DFT results

Compound; System; Theory; Remark; Result
SiOCH, modeled as methylated amorphous SiO2 with 2.8 Si-CH3 and 1.4 OH per nm²; "reaction O-H* + Ru(tmm)(CO)3 → O-Ru(CO)3(tmm·H)* (Ru(tmm)(CO)3 = tricarbonyl(trimethylenemethane)ruthenium) at a full inhibitor layer of 1,3-dimethylimidazol-2-ylidene (bound by IMe + H* → C5H9N2*; 0.7 per nm²), 1.45 nm² supercell"; rev-vdW-DF2//r2SCAN+rVV10; "not checked against measurements; one patch of a glass that a learned potential made; the slab may have a lower form"; reaction energy (from the separated reactants to the adsorbed products) -0.30 eV
low-density amorphous InGaZnO4 (4.75 g/cm³); O atom (bonded to 3 In and 1 Zn at 1.97 to 2.37 Å), pristine structure from quench run 6; LAK on r2SCAN geometries; "such values missed their lab check; a learned potential made the glass"; quadrupole coupling C_Q of ¹⁷O 2.63 MHz
clean (-111)-oriented slab of monoclinic HfO2; etch step CH3F(g) → CH3 (on 1 O) + F (on 1 Hf) (CH3F breaking its C-F bond), 1.31 nm² surface cell; HSE06-D3(BJ)//r2SCAN+rVV10; not checked against measurements; "activation barrier (from the adsorbed state) 1.64 eV; transition-state energy (relative to the separated reactants) 0.94 eV; reverse barrier 2.97 eV"
mixed H/F-terminated Si(110), made from the one-H-per-top-Si-atom surface by replacing 2.4 H per nm² with F; 1.25 nm² surface cell; r2SCAN+rVV10; this method missed its lab check on level shifts; "highest occupied level of the slab's upper half (relative to vacuum) -5.23 eV; lowest unoccupied level of the slab's upper half (relative to vacuum) -4.01 eV"